First-principles data

PBE+D3 gives the (010) surface plane of GaAl2In3N6 in Cm (5.0 Å thick film) (remark: doubtful: it includes the strain energy of another functional's geometry) a γ_surf of 1.80 J/m2.

r²SCAN gives GeSi4C4Sn in Cm (remark: doubtful) a density of states N(E) averaged over approximately E_F ± 0.4 eV of 0.095 states/eV per atom.

GGA-PBE gives ordered In0.2Ga0.2Al0.6As in Cm a harmonic mean of the directional hole effective masses of 0.354 m_0.

LDA predicts that a neutral vacant O site (site 1 of 6) in ZnBe5O6 in Cm (pure-element reservoirs, 36-atom supercell) has an E_f of 8.10 eV.